[r2SCAN with half a core hole] amorphous InGaZnO4 (a-InGaZnO4), O atom (neighbours Ga at 1.87 Å (which has 4 O), Zn at 1.90 Å (4 O), In at 2.10 Å (5 O)), quenched structure 2, no defects, broadening of 1 eV, energy axis shifted so the ZnO peak matches experiment (remark: not checked against measurements; a learned potential made the glass): peak absorption cross section at the oxygen K edge (1st peak out of 2) = 0.91 Mb, peak absorption cross section at the oxygen K edge (2nd peak out of 2) = 1.16 Mb